DFT results

We ran DD-r²SCAN on a complex of a vacancy on the oxygen sublattice and oxygen-site sulfur (VO–SO) in beta-gallium oxide (space group C2/m) (3-fold Ga-coordinated O site (mean distance 1.91 Å) and 3-fold Ga-coordinated O site (mean distance 1.91 Å), total magnetic moment 0 μB for q = +2 and 1 μB for q = +1, metastable configuration for q = +2) (remark: one charge is never the lowest (negative U)) and found that its (+2/+1) charge transition level above the VBM is 4.01 eV and its (+2/+1) charge transition level below the CBM is 1.53 eV.

When zirconium-site molybdenum (MoZr) in zircon (ZrSiO4) is calculated with DD-RSH-CAM, the zero-phonon line for electron capture in charge state +1 is 4.53 eV, the structural relaxation energy after a defect of charge +1 captures an electron is 1.77 eV, the average vibrational quantum for electron capture by a centre of charge +1 is 67 meV, the lower-bound Huang-Rhys factor for capture of an electron by the defect with charge +1 is 26.5, the classical barrier height Eb for radiationless electron capture at defect charge +1 is 1.08 eV and the free-to-bound emission peak (radiative electron capture, initial q = +1) is 2.76 eV.

We ran ωB97M-V/SMD//B3LYP-D4 on Si–N bond scission by N(CH3)4⁺/OH⁻ in water for the Si(NHSiH3)F2-NHSiH3 cluster model of silicon nitride (explicit solvation by 3 extra waters, 1 molar etchant in preassociated form, associative channel, distinct from the lowest channel identified) (remark: this method missed its lab check; the vibrations don't confirm a saddle; ωB97M-V's Si-N barriers are far below those from measured etch rates) and found that its maximum Gibbs energy rise from the reactants or any minimum to a later transition state at 25 °C is 54.1 kJ/mol.

When silver at an interstitial site (Ag_i) in monoclinic hafnium oxide (charge 0, spin 1/2, about C1 symmetry, nucleus: O with 3 Hf at 2.03 to 2.15 Å, 2.56 Å from the atom with the most spin) is calculated with DD-PBE0 on HSE06 geometries (remark: this charge is never the stable one; the sign means little, as η is near 1), the e²qQ/h for ¹⁷O is 0.73 MHz.

When an O atom (neighbours Zn at 1.92 Å (which has 4 O), Zn at 1.96 Å (4 O), Zn at 1.96 Å (4 O), Zn at 2.00 Å (4 O)) in non-crystalline Ga-Zn oxide of metal composition Ga:Zn = 1:5 (quenched structure 7, no defects, broadening of 1 eV, energy axis shifted so the ZnO peak matches experiment) is calculated with LAK with a full core hole on r²SCAN geometries (remark: such values missed their lab check; a learned potential made the glass), the rising-edge energy at 0.25 Mb in the O K-edge absorption spectrum is 532.03 eV, the O K-edge XAS centroid (528–548 eV) is 538.76 eV, the O K-edge XAS peak position (1st of 4 peaks) is 534.7 eV, the O K-edge photoabsorption peak location (no. 2 of 4) is 537.8 eV, the O K-edge absorption peak energy (3rd of 4 peaks) is 542.6 eV and the photon energy of the 4th of 4 absorption maxima at the oxygen K edge is 544.9 eV.

We ran PBE0-D3(BJ) on r²SCAN+rVV10 geometries on one triplet O2 molecule in amorphous phase of ZrO2 (lowest-energy interstitial site of one cell, centre 2.26 Å from the nearest pristine host atom, shortest nonbonded contact O···O 2.31 Å) (remark: not checked against measurements; a learned potential made the glass; the search can miss sites where the gas takes an electron or reacts) and found that its dissolution energy (referenced to the free gas, negative if favorable) is 0.92 eV.

We ran PBEsol ΔSCF on r²SCAN geometries on Mg on C's site next to S on C's site in C (space group Fd-3m) (charge 0, atom: S with 3 C at 1.74 Å and 1 Mg at 2.15 Å, part of the defect) (remark: such values missed their lab check, which had only other elements; one k-point can split like atoms by about 0.3 eV) and found that its ΔEB(S 2p) relative to S_C (q = +2) is -4.64 eV.

We ran DFT (r2SCAN) on an O atom (bonded to 2 In and 2 Zn; to 3 In and 1 Zn without the defect; 3.35 Å from the defect) at an O vacancy with one H 3.7 Å away (charge +1; as H on metal; the missing O was bonded to 3 In and 1 Zn; the metals nearest to the vacant site are Zn at 1.6 Å, In at 2.1 Å, In at 2.6 Å, Zn at 3.0 Å and In at 3.0 Å) in amorphous InGaZnO_x (In/Ga/Zn molar ratio 5/1/3) (remark: such values missed their lab check; a learned potential made the glass) and found that its ¹⁷O quadrupolar coupling constant C_Q is 4.72 MHz and its asymmetry parameter of the nuclear quadrupole interaction is 0.48.

We ran PBEsol on r²SCAN geometries on vacancy-mediated migration of potassium in HfB2 (hafnium diboride) (space group P6/mmm) (on the Hf sublattice, in a pair with one Hf vacancy) (remark: not checked against measurements; activation energies built on it missed their lab check) and found that its migration barrier within the (001) plane is 5.44 eV, its upper bound on the barrier to 3D long-range migration, Em is 8.88 eV and its maximum saddle-point energy of the dopant-moving jumps, with the lowest dopant–vacancy pair as zero is 1.99 eV.

When the elementary step Mo(CH2CHCHCH2)3* + * → Mo(CH2CHCHCH2)2* + CH2CHCHCH2* on Mo(110) is calculated with harmonic transition-state theory on rev-vdW-DF2 (remark: this method missed its lab check on barriers; the barrier may be far too high, as the path may not begin at the reactant's lowest pose; no saddle, as the path falls straight to the products), the lg(k_fwd/s⁻¹) at 200 °C is -1.6, the lg(k_fwd/s⁻¹) at 300 °C is 0.9 and the lg(k_fwd/s⁻¹) at 400 °C is 2.7.

When a V_O–H complex near the o-Hf0.5Zr0.5O2(100)/a-SiO2 interface (distance from interface 1 into the amorphous SiO2: 1.9 Å) is calculated with HISS (remark: one site in one model; the defect moves or rebonds away from this site; a nearby site is lower; a lower state of another sort isn't counted; the passivant doesn't stay bonded at the defect; not checked against measurements), the binding energy (positive if bound) relative to a free H atom (Fermi level at the VBM of orthorhombic Hf0.5Zr0.5O2) is 5.43 eV.

When the reaction Si-H* + Ge2H6 → Si-GeH3* + GeH4 (ligand exchange on a hydrogen-ended surface; GeH3 = germyl) on Si(100)-2×1 slab with the dangling bond of every dimer atom saturated by one H (cell area 1.18 nm²) is calculated with transition-state theory on r²SCAN+rVV10 (remark: not checked against measurements), the base-10 logarithm of the forward reaction rate (s⁻¹ per vacant site) for the gaseous reactant at 1 Torr and 100 °C is -25.4, the base-10 logarithm of the forward reaction rate (s⁻¹ per vacant site) for the gaseous reactant at 1 Torr and 200 °C is -19.6, the base-10 logarithm of the forward reaction rate (s⁻¹ per vacant site) for the gaseous reactant at 1 Torr and 300 °C is -15.8, the base-10 logarithm of the forward reaction rate (s⁻¹ per vacant site) for the gaseous reactant at 1 Torr and 400 °C is -13.1, the common logarithm of the rate coefficient in s⁻¹ for reaction from the adsorbed state at T = 100 °C is -18.3 and the common logarithm of the rate coefficient in s⁻¹ for reaction from the adsorbed state at T = 200 °C is -11.7.

When an O atom (neighbours Ga at 1.85 Å (which has 4 O), Ga at 1.91 Å (4 O), In at 2.29 Å (5 O); 1.82 Å from the defect) at an O vacancy (charge +2; the missing O was bonded to 1 In, 2 Ga and 1 Zn; nearest metals Ga at 1.9 Å, Ga at 2.2 Å, Zn at 2.3 Å, In at 2.7 Å and Ga at 3.0 Å) in amorphous InGaZnO_x (In/Ga/Zn molar ratio 2/3/1) (broadening of 1 eV, energy axis shifted so the ZnO peak matches experiment) is calculated with r²SCAN with half a core hole (remark: not checked against measurements; a learned potential made the glass), the cross section at the 1st of 5 maxima in the O K-edge NEXAFS spectrum is 1.06 Mb, the maximum cross-section σ_max of O K-edge absorption peak 2 of 5 is 1.05 Mb, the σ_peak (O K-edge XAS, peak 3 of 5) is 0.75 Mb, the peak absorption cross section σ_peak at the oxygen K edge (4th peak out of 5) is 0.51 Mb and the peak absorption cross section σ_peak at the oxygen K edge (5th peak out of 5) is 0.46 Mb.

We ran DFT (PBEsol) on polar Pca2₁ ZrO2 containing Ga on 6.25% of cation sites together with compensating O-site vacancies on 1.56% of O sites ((111) film, biaxial strain ε = -1%, one Zr30Ga2O63 quasirandom cell, lowest-lying unconstrained +P to −P path found, 32 f.u.) (remark: not checked against measurements; the polar phase is strongly distorted) and found that its ferroelectric switching barrier is 18.0 meV per formula unit.

We ran DFT (r2SCAN) on an O atom (bonded to 1 Ga and 2 Zn; to 1 In, 1 Ga and 1 Zn without the defect; 3.83 Å from the defect) at an O vacancy with one H 2.3 Å away (charge -1; as H on metal; the missing O was bonded to 1 In and 2 Ga; the metals nearest to the vacant site are Ga at 1.5 Å, Zn at 1.6 Å, Zn at 2.3 Å, Ga at 2.5 Å and Ga at 3.0 Å) in amorphous InGaZnO4 (remark: not checked against measurements; a learned potential made the glass; metals trap two of the electrons, and in HSE06 such forms are almost never as stable as charge +1; without the cell's charged background, about 0.2 eV higher per unit of positive charge; with the core hole its sign may differ) and found that its initial-state ΔBE(O 1s) vs. the O mean in the defect-free film is -0.53 eV and its O 1s BE shift (initial state only, same atom, defective minus pristine) is 0.20 eV.

When an O atom (bonded to 2 In and 1 Ga at 1.77 to 2.15 Å) in non-crystalline In-Ga oxide of metal composition In:Ga = 1:1 (undefected host, quenched structure no. 5) is calculated with HSE06 on r²SCAN geometries (remark: such values missed their lab check; a learned potential made the glass), the ¹⁷O quadrupolar coupling constant C_Q is 5.83 MHz.

When Co solute at the fcc Ir Σ3 (111)[1-10] STGB (coherent twin) (dopant on Ir site, 1.3 dopant atoms/nm²) is calculated with DFT-LDA, the μ(Co solute) is 1.12 μB.

We ran PBE0-D3(BJ) on r²SCAN+rVV10 geometries on one N2 molecule in amorphous phase of WO3 (lowest-energy solute site in one amorphous cell, centred 2.98 Å from the nearest atom of the solute-free host, minimum solute–host separation r(N–O) = 2.84 Å) (remark: not checked against measurements; a learned potential made the glass; its cells are open ones, with large voids) and found that its dissolution energy (referenced to the free gas, negative if favorable) is -0.31 eV.

We ran r²SCAN on r²SCAN+rVV10 geometries on an N atom (in N2, which has no bond to the surface; bonded to N; accepting an H bond from O; one of 2 alike) of reacted N2O (split into N2 (with no bond to the surface) and O (on Si)) on Si0.5Ge0.5(100) with Si–OH and Ge–H on every dimer, alternating sides along the dimer row (surface coverage 0.82 nm⁻²) (remark: one random arrangement of the alloy; other products may be lower) and found that its Q_Bader of N (ground state) is -0.23 e.

When an O atom (bonded to 3 In; 3.75 Å from the defect) at two interstitial H from a split H2 (charge 0; as one H on metal and a hydroxyl; the metals nearest to either H are Zn at 1.6 Å, Zn at 1.7 Å, In at 2.6 Å, Zn at 2.6 Å and In at 2.6 Å) in amorphous In-Zn oxide (In:Zn = 2:1) is calculated with DFT (r2SCAN) (remark: not checked against measurements; a learned potential made the glass; with the core hole its sign may differ), the initial-state ΔBE(O 1s) vs. the O mean in the defect-free film is -0.07 eV and the O 1s BE shift (initial state only, same atom, defective minus pristine) is 0.20 eV.

When Tc on the Zn site in zinc(II) oxide (ZnO) (charge +2, spin 1/2, about Cs symmetry, nucleus: O with 1 Tc at 1.84 Å and 3 Zn at 2.08 to 2.19 Å, 1.84 Å from the atom with the most spin) is calculated with hybrid DFT (HSE06) (remark: the ground state is unsure), the a_iso(¹⁷O) is -5.16 MHz, the A_dip(¹⁷O) (A∥ = A_iso + 2A_dip) is -15.4 MHz, the e²qQ/h for ¹⁷O is 3.21 MHz, the nuclear quadrupole coupling asymmetry η is 0.44, the Voronoi spin population of the atom is 0.086 electrons and the atomic s spin population ρs (PAW sphere) is 0.001 electrons.

We ran transition-state theory with Eckart tunneling on PBE0-D3(BJ)//ωB97X-D3(BJ) on the gas-phase oxygen transfer Rh(Me-amd)(CO)2 + N2O → RhO(Me-amd)(CO)2 + N2 (Me-amd: N,N'-dimethylacetamidinate) (remark: the same calculation in ωB97M-V missed its lab check on rates; part of the path wasn't followed, so the barrier may be higher; a far lower saddle may exist) and found that its log10(k∞/cm³ molecule⁻¹ s⁻¹) at 100 °C is -40.0, its log10(k∞/cm³ molecule⁻¹ s⁻¹) at 200 °C is -34.3, its log10(k∞/cm³ molecule⁻¹ s⁻¹) at 300 °C is -30.5 and its log10(k∞/cm³ molecule⁻¹ s⁻¹) at 400 °C is -27.8.

We ran RPBE on rescaled r²SCAN geometries on an unsupported (101) film with a thickness of 1.12 nm, made of CuAl2 (copper dialuminide) (space group I4/mcm) (18 atomic layers thick, terminated on each side by Al 0.34 Å above the next Cu plane before relaxation, ordered top-side N adsorption at 4.3×10¹⁴ atoms/cm², [1-1-1] transport at 300 K) (remark: not checked against measurements; partly reconstructed from the ideal cut; for the clean film: partly reconstructed from the ideal cut) and found that its ballistic conductance relative to the clean film along the same crystal direction is 0.805.

We ran LAK on r²SCAN geometries on an O atom (bonded to 3 In and 1 Ga; 2.80 Å from the defect) at an O vacancy (charge 0; the missing O was bonded to 3 In and 1 Ga; nearest metals Ga at 1.5 Å, In at 2.2 Å, In at 2.2 Å, In at 2.8 Å and In at 3.6 Å) in amorphous InGaZnO_x (In/Ga/Zn molar ratio 10/1/1) (remark: such values missed their lab check; a learned potential made the glass; the structure isn't a minimum in HSE06; includes a lasting rearrangement of the glass) and found that its ¹⁷O quadrupolar coupling constant C_Q is 2.18 MHz.

We ran r²SCAN+rVV10 on ZrO2 in the tetragonal P42/nmc structure with Sc replacing 12.5% of the cations, charge-balanced by vacancies on 3.12% of the O sites (0% biaxial strain relative to the polar phase's (001) plane, lowest-energy orientation for this phase, one Zr28Sc4O62 SQS cell) and found that its cell volume normalized per cation site is 33.59 Å3 and its half the trace of the in-plane stress tensor (tensile positive) is 1.6 GPa.

When diffusion of the pair of substitutional C and a vacancy on Si sites along the (131) twin boundary in C54 TiSi2 (a < b < c) is calculated with DFT (r2SCAN) (remark: not checked against measurements), the defect segregation energy with respect to bulk TiSi2 (negative = bound) is -1.66 eV.

We ran hybrid DFT (HSE06) on a complex of antisite silicon on the nitrogen sublattice and silicon-site aluminum (SiN–AlSi) in β-silicon nitride (3-coordinate N site, mean N–Si bond length 1.74 Å, spin-only moments 0 μB (charge 0) and 1 μB (charge -1), charge 0 in a higher-lying local minimum) (remark: one charge is never the lowest (negative U); the pair isn't bound at some charges) and found that its (0/−1) charge transition level above the VBM is 3.08 eV and its (0/−1) charge transition level below the CBM is 2.69 eV.

When F on O's site next to a vacancy of O in hexagonal La2O3 (space group P-3m1) (charge -3, spin 1, on the O site with 6 La at a mean 2.73 Å and the O site with 4 La at a mean 2.39 Å, about C1 symmetry, nucleus: O with 4 La at 2.36 to 2.45 Å, 5.97 Å from the atom with the most spin) is calculated with PBEsol on HSE06 geometries (remark: the ground state is unsure), the a_iso(¹⁷O) is -2.78 MHz, the A_dip(¹⁷O) (A∥ = A_iso + 2A_dip) is -0.28 MHz and the Voronoi spin population of the atom is 0.006 electrons.

When migration of the tungsten interstitial in Mo3Si (trimolybdenum silicide) (space group Pm-3n) is calculated with DFT (r2SCAN), the QTAIM (Bader) net atomic charge of W at the saddle point is 0.09 e, the μ(W) at the transition state is 0 μB, the relaxation volume ΔV_rel at the transition state is 27.6 Å3, the closest W-Mo contact in the saddle-point configuration is 2.45 angstrom and the closest W-Si contact in the saddle-point configuration is 2.65 angstrom.

We ran DFT (r2SCAN) on Ni at the Rh/TiN coincidence phase boundary with (111) planes facing each other and N-terminated TiN (preferred site, area per solute 1.00 nm², surface cell ratio 16:13, relative rotation 13.9°, residual TiN strain -0.4% / -0.4%) (remark: an idealized interface, with no sites tried inside the TiN) and found that its d_min(Ni-N) at the Ni solute is 2.11 angstrom, its d_min(Ni-Rh) at the Ni solute is 2.51 angstrom, its Bader charge of the Ni solute is 0.45 e, its local magnetic moment of the Ni solute from Hirshfeld analysis is 0.88 μB and its Voronoi volume VV of solute Ni is 12.7 Å3.

We ran ωB97M-V/SMD//B3LYP-D4 on the cleavage of the Si-N bond in SiH(OH)2-NHSiH3 (Si3N4 cluster model) by aqueous F⁻ in the presence of NH4⁺ (associative route in 1 M pre-associated etchant with 3 extra explicit solvent waters) (remark: this method missed its lab check) and found that its product-complex free energy at 25 °C, referenced to the free reactants is -8.0 kJ/mol.

We ran r²SCAN+rVV10 on a (001)-oriented BaTiO3/BaZrO3 perovskite superlattice (3 and 1 cation planes in turn, stress-free, space group Pmc21) (remark: not checked against measurements) and found that its max. O displacement from ideal site is 0.15 angstrom.